Computed values

- SrCaNi2H6 (P4/mmm): DFT (r2SCAN) minimum plasma frequency over polarization directions 4.88 eV, plasma frequency anisotropy ωp,mid/ωp,max along the principal axes 1, flat-surface absorptance averaged over the solar spectrum 42 %, light transmittance τv of a layer of thickness 200 nm under daylight illumination 4 %, LSPR quality factor −ε′/ε″ (λ = 555 nm) 0.00, reflectance at 555 nm 14 %
- potassium pentavanadate (P31m): r2SCAN+rVV10 lattice thermal conductivity κa at room temperature from r2SCAN BTE calculations 1.46 W m-1 K-1, phonon thermal conductivity along b at room temperature from r²SCAN Boltzmann transport calculations 1.46 W m-1 K-1, lattice thermal conductivity along [001] at room temperature obtained by solving the BTE with r2SCAN force constants 0.62 W m-1 K-1, phonon mean free path at 50% cumulative lattice thermal conductivity at room temperature (BTE, r2SCAN) 1.8 nm, isotropic average of the lattice thermal conductivity tensor at room temperature without isotopic disorder (phonon Boltzmann equation, r2SCAN meta-GGA) 1.18 W m-1 K-1, fractional four-phonon contribution to the inverse lifetime of heat-carrying phonons at room temperature from Boltzmann transport theory at the r2SCAN level 27.2 %
- Ca3Bi2O6 (P21/c), temperature: 300: Boltzmann equation in PET-MAD, on a structure that the potential relaxed and DFT didn't off-diagonal fraction κOD/κL at room temperature (phonon Boltzmann transport, MLFF) 34.77 %, four-phonon scattering rate normalized to the total rate for heat-carrying phonons at room temperature (BTE with MLP force constants) 6.3 %, thermal-conductivity-weighted median phonon mean free path at room temperature from the BTE with a machine-learning interatomic potential 14.4 nm, a-axis lattice thermal conductivity at room temperature (BTE, machine-learned potential) 1.52 W m-1 K-1, κph,b (300 K, MLIP + BTE) 1.22 W m-1 K-1, lattice contribution to the c-axis thermal conductivity at room temperature from Boltzmann transport theory with a machine learning potential (MLP) 1.57 W m-1 K-1
- TlHg3Cd3SnSb3Se12(02-21) slab (R3): r2SCAN+rVV10 surface energy σ 0.5 J m-2
- Ba3CaRh4Ge4H4 (P4/mmm): DFT (r2SCAN) net magnetic moment μ 0.0 μ_B/atom
- K2BC3F (Pmm2): G0W0@r2SCAN, with spin-orbit coupling where it matters, averaged at 300 K, over all directions mean G₀W₀ electron effective mass 0.42 m₀
- calcium sulphate (P21/c): hybrid DFT (HSE06) theoretical energy band gap 7.9 eV
- BaSiN2 (Cmce): DD-r2SCANH with spin-orbit coupling Eg^dir − Eg (DD-r2SCANH) 0.17 eV
- VWReB6 (R-3m): Meep, on r2SCAN+rVV10 polarization extinction ratio (PER) of the wire grid at 248 nm 40.1 dB, wire-grid polarizer transmittance at 248 nm 41 %
- BiMgBeO2(AsO4) (P21/c): hybrid DFT (HSE06) theoretical energy band gap 4.7 eV
- Li4Lu2HfPt9Be38 (P3m1): DFT (r2SCAN) calculated density 8.11 g cm⁻³, atomisation energy per atom 4.49 eV per atom, DOS at EF 0.084 per eV per atom
- Ni3Ga2Al (P6/mmm): DFT (r2SCAN) net magnetic moment μ 0.0 μ_B/atom
- In4Sn2RuSi2O9 (I4/mmm): r2SCANh mean atomic volume 14 Å³ per atom
- Pt2VO6 (C2/m): r2SCAN+U E_form -1.3 eV per atom
- LiGa2SbTe2 (I-4m2): r2SCAN+rVV10 mean atomic volume 29 Å³ per atom
- TaAs2S2 (R-3m): r2SCAN+rVV10 E_form -0.7 eV per atom